Calculated properties

Task: estimate the DFT-PBEsol result for Ti at the Σ3 (112)[1-10] symmetric tilt grain boundary (coherent twin) in bcc W (1.36 solute atoms per nm²) (remark: the same calculation in r2SCAN missed its lab check; the solute's site lies off the boundary plane).
Answer: impurity segregation energy at its preferred segregation site, relative to its preferred site in bulk tungsten (negative if bound) 0.20 eV